Computed values

[PBEsol] RbBeF3 in P212121: GH = 10.99 GPa, isotropic Young's modulus in the Voigt–Reuss–Hill (VRH) scheme = 27.96 GPa, Hill-averaged Poisson ratio = 0.272, longitudinal wave velocity of the polycrystalline aggregate = 3.383 km s⁻¹, speed of sound (shear waves, polycrystal) = 1.893 km s⁻¹
[r2SCAN+rVV10] In3O2Y6 in I4/mmm: electronic density of states near the Fermi level (within about 0.4 eV) = 0.468 states/eV per atom
[HSE06] Li2BaO2 in P-3m1: calculated E_gap = 4.60 eV
[r2SCAN] Ag3Ba5 in Fmmm, In dopant on an Ag site (10-fold site), 1-in-12 replacement: electronic density of states near the Fermi level (within about 0.4 eV) = 0.998 states/eV per atom
[PBEsol] KLuO2 in R-3m, neutral Lu on the K site, 28-atom host supercell (remark: doubtful): cell spin magnetic moment = 0.148 μ_B, maximum local spin moment = 0.032 μ_B
[HSE06] AsCu4La2P2 in C222_1 (remark: doubtful: it includes the strain energy of another functional's geometry): La2Cu4P3–La2Cu4As3 mixing energy (I-4m2 endmembers as reference) = -9.346 meV/atom
[TM] AsSeTa in Immm: calculated E_gap = 0.00 eV
[r2SCAN+SOC] Al4Ba2GaSi3 in P-4m2, neutral Ga on the Si site (4-fold site), 40-atom supercell, elemental reference states (remark: doubtful: it includes the strain energy of another functional's geometry): E_form = -0.48 eV